First-principles data

When the Ho-Fe-Ga compound Ho2FeGa8 (space group P4/mmm, no. 123) is calculated with r²SCAN, the field gradient Vzz (Fe) is 1.00 ×10²¹ V/m² and the field gradient's asymmetry (Fe) is 0.00.
When Li2MnGeCl6 (space group R3, no. 146) is calculated with r²SCAN+U, the hole mass (in the ab plane) is 1.9 m_e and the hole mass (along c) is 2.4 m_e.
We ran r²SCAN on the Mn-Rh-Ir compound MnRhIr2 (space group I-4m2, no. 119) and found that its nearest neighbours (Mn–Ir) is 2.69 Å and its nearest neighbours (Rh–Ir) is 2.69 Å.
We ran r²SCAN on Ag3ZnAl4 (space group Immm) and found that its plasma frequency is 6.08 eV, its rms Fermi velocity is 9.43 ×10⁵ m/s, its resistivity times mean free path is 13.7 ×10⁻¹⁶ Ω m², its lowest plasma frequency is 5.99 eV, its highest plasma frequency is 6.21 eV and its resistivity times mean free path along best axis is 12.5 ×10⁻¹⁶ Ω m².
We ran r²SCAN on the Ti-Pd-Cu-Ga compound TiPdCuGa (space group F-43m, no. 216) and found that its mean Bader basin volume (Ti) is 9.9 Å³, its mean Bader basin volume (Pd) is 18.8 Å³, its mean Bader basin volume (Cu) is 13.8 Å³ and its mean Bader basin volume (Ga) is 14.0 Å³.
When the Ta-Mo compound Ta2Mo13 (space group P-1, no. 2) is calculated with r²SCAN, the mean Bader basin volume (Ta) is 15.0 Å³ and the mean Bader basin volume (Mo) is 16.1 Å³.
We ran HSE on cadmium vanadium chloride (Cd2VCl6) (space group R-3, no. 148) and found that its calculated band gap is 3.1 eV.
When barium copper palladium fluoride (BaCuPd2F8) (space group P-1, no. 2) is calculated with r²SCAN+U, the mean Bader basin volume (Ba) is 24.9 Å³, the mean Bader basin volume (Cu) is 9.2 Å³, the mean Bader basin volume (Pd) is 17.9 Å³ and the mean Bader basin volume (F) is 13.6 Å³.
When strontium platinum silicide (SrPtSi2) (space group Cmcm, no. 63) is calculated with r²SCAN, the bulk modulus is 99 GPa.
When ScMn2GeC (space group Cmcm) is calculated with r²SCAN, the electrons per atom (filled shells, Sc 3d) is 1.8, the band centre from the Fermi level (filled shells, Sc 3d) is -2.39 eV, the electrons per atom (filled shells, Mn 3d) is 5.8, the band centre from the Fermi level (filled shells, Mn 3d) is -2.38 eV, the electrons per atom (filled shells, Ge 4s) is 1.5 and the band centre from the Fermi level (filled shells, Ge 4s) is -9.33 eV.
When AuSiTe (space group C2/m, no. 12) is calculated with r²SCAN+rVV10, the energy of formation is 0.0 eV/atom.
We ran r²SCAN+rVV10 on cobalt palladium telluride (CoPdTe4) (space group C2/m, no. 12) and found that its electrons per atom (filled shells, Co 3d) is 8.0, its band centre from the Fermi level (filled shells, Co 3d) is -1.69 eV, its electrons per atom (filled shells, Pd 4d) is 9.1, its band centre from the Fermi level (filled shells, Pd 4d) is -3.90 eV, its electrons per atom (filled shells, Te 5s) is 1.9 and its band centre from the Fermi level (filled shells, Te 5s) is -11.61 eV.
We ran r²SCAN on the Mg-W-Pd compound Mg3WPd12 (space group P4/mmm, no. 123) and found that its resistivity times mean free path along worst axis is 25.4 ×10⁻¹⁶ Ω m².
When Rh4Ge3P (space group Pm, no. 6) is calculated with r²SCAN, the energy of formation is -0.6 eV/atom.
We ran r²SCAN on the Ho-Ni-In compound HoNiIn (space group P-62m, no. 189) and found that its states at the Fermi level is 0.87 per eV per atom.
We ran r²SCAN+rVV10 shifted to the HSE06 gap on Np(HF2)F4 (space group C2/m) and found that its refractive index at 589 nm (at 30° from a) is 1.52, its refractive index at 589 nm (along b) is 1.62 and its refractive index at 589 nm (at 23° from c) is 1.64.